First-principles data

We ran GGA-PBEsol on ordered In0.375Ga0.375Al0.25Sb [Cm] (remark: doubtful: it includes the strain energy of another functional's geometry) and found that its ΔH_mix relative to Ga3AlSb4 (Amm2) and In3AlSb4 (Amm2) is 7.411 meV per atom.
When ordered In0.625Ga0.125Al0.25Sb [Imm2] is calculated with GGA-PBEsol (remark: doubtful: it includes the strain energy of another functional's geometry), the ΔH_mix relative to Ga3AlSb4 (Amm2) and In3AlSb4 (Amm2) is 2.410 meV per atom.